The reaction C=C + HCl → C(Cl)-CH of one molecule with one C=C bond in hydrogenated amorphous carbon (a-C:H) with 36% H (modelled as C96H54) (at one 1.34 Å bond picked for a low transition state, with the attacked C bonded to 3 C, and the double bond's other C to 1 H and 2 C at angles of 110° and 126° to the bond, at the transition state) was studied in r²SCAN+rVV10 (remark: the glass is a bond-switching model), where its q<sub>Bader</sub>(attacked C) equals -0.08 e, its atoms-in-molecules charge of the double bond's other C equals -0.08 e, its partial charge (Bader) on the molecule's Cl equals -0.71 e and its net Bader charge on the transferring H equals 0.26 e.